Calculated properties

AlTlAg₂S₄ (space group No. 82) by DD-RSH-CAM (remark: doubtful) → calculated widest gap near the Fermi level 1.708 eV
MoW₃S₂Se₆ (space group No. 187) by r2SCAN+rVV10 → lattice constant a 3.267 Å, lattice constant c 25.97 Å